Computed values

With r2SCAN with semicore states, we obtain for a Ga atom (bonded to 5 O at 1.85 to 2.07 Å) in am-InGaZnO₄ (pristine, quenched model 2) (remark: such values missed their lab check; a learned potential made the glass; the sign means little, as η is near 1) a ⁷¹Ga quadrupole coupling C_Q (eQV_zz/h) of -24.2 MHz.